First-principles data

bare α-Al2O3(0001), surface Al atom (bonded to 3 O, and to O of the adsorbate; 0.5 Å above the adsorbate-free surface's top heavy atom) beside reacted acetic acid (split into C2H3O2 (on Al) and H (on O)), coverage 0.73 per nm²
functional: r²SCAN+rVV10
remark: other products may be lower
length of the shortest aluminum–oxygen bond: 1.71 angstrom
length of the longest aluminum–oxygen bond: 1.83 angstrom
aluminum–oxygen bond distance to the adsorbate: 1.79 angstrom